baddeleyite-type hafnium oxide, P_{O}, O site with 3 Hf ligands, mean bond length 2.08 Å, net spin moment 0 μB when the charge is +1 and 1 μB when it is 0; r2SCAN meta-GGA (remark: it has rearranged away from the named sites; a lower electronic state was found; one charge is never the lowest (negative U); such values missed their lab check); ΔE_rel at q = +1, initial geometry q = 0 1.93 eV; S (q = +1, from the q = 0 geometry) 43; effective phonon energy ħΩ in charge state +1, along the +1/0 configuration coordinate 42 meV; ΔE_rel at q = 0, initial geometry q = +1 1.76 eV; S (q = 0, from the q = +1 geometry) 66; effective phonon energy ħΩ in charge state 0, along the +1/0 configuration coordinate 23 meV
diamond cubic silicon, V_{Si}-Sn_{Si}, total magnetic moment 2 μB for q = 0 and 1 μB for q = -1; HSE06 hybrid DFT (remark: it has rearranged away from the named sites; the spin is unsure; such values missed their lab check); ΔE_rel at q = 0, initial geometry q = -1 0.05 eV; S (q = 0, from the q = -1 geometry) 2.0; effective phonon energy ħΩ in charge state 0, along the 0/-1 configuration coordinate 25 meV; ΔE_rel at q = -1, initial geometry q = 0 0.05 eV; S (q = -1, from the q = 0 geometry) 2.0; effective phonon energy ħΩ in charge state -1, along the 0/-1 configuration coordinate 25 meV
low quartz (silica), Se_{O}, total spin moment of 2 μB in the +2 charge state and 1 μB in the +1 charge state, with a metastable structure in the +2 charge state; HSE06 hybrid DFT (remark: from an extrapolated curve; such values missed their lab check); ΔE_rel at q = +2, initial geometry q = +1 2.19 eV
β-Si3N4 (P63/m), Si on N's site next to a vacancy of N, on the N site with 3 Si neighbours at a mean 1.73 Å and the N site with 3 Si neighbours at a mean 1.74 Å, net spin 0 μB at charge +2 and 1 μB at charge +1, in a metastable form at charge +1; DD-r2SCAN (remark: such values missed their lab check); ΔE_rel at q = +2, initial geometry q = +1 0.97 eV; S (q = +2, from the q = +1 geometry) 21; effective phonon energy ħΩ in charge state +2, along the +2/+1 configuration coordinate 39 meV; ΔE_rel at q = +1, initial geometry q = +2 0.99 eV; S (q = +1, from the q = +2 geometry) 21; effective phonon energy ħΩ in charge state +1, along the +2/+1 configuration coordinate 40 meV